{"compound": "Zr2Cu3AgSi4", "space_group": "C222", "method": "PET-OMAD-S (machine-learned potential)", "E_form [eV atom⁻¹]": -0.46}
{"compound": "TiTaPt2AlCu3", "space_group": "Pmm2", "method": "GGA-PBEsol", "E_form [eV atom⁻¹]": -0.36}
{"compound": "Fe3Pt2PdNi6", "space_group": "Pmm2", "method": "MACE-MPA-0 (machine-learned potential)", "E_form [eV atom⁻¹]": -0.12}
{"compound": "Sn2Sb2Te5", "space_group": "P-3m1", "method": "LAK", "remark": "doubtful: it includes the strain energy of another functional's geometry", "E_form [eV atom⁻¹]": -0.07}